Task: estimate the harmonic transition-state theory on RPBE//rev-vdW-DF2 result for the decomposition step of surface-bound cyclic CH(O)CH$_2$CH$_2$CHCHCH to cyclic CCHCH(O)CH$_2$CH$_2$CH plus adsorbed H on Ru(0001).
Answer: log10(k$_f$/s⁻¹) at 200 °C 8.4, log10(k$_f$/s⁻¹) at 300 °C 9.3, log10(k$_f$/s⁻¹) at 400 °C 9.9 and base-10 logarithm of the per-site reverse rate constant in s⁻¹ at 300 °C and unit coverages 8.8